Simulation summary

Compound; Symmetry; Functional; Plasma energy [eV]; Root mean square Fermi speed [×10⁶ m/s]; Coupling weighted logarithmic mean phonon energy [meV]; Coupling weighted root mean square phonon energy [meV]; Lambda times mean square phonon energy [meV²]; Phonon energy below which half of lambda lies [meV]
YMg2Pd5; I4/mmm; r2SCAN; 4.5; 0.67; 14; 18; 45; 14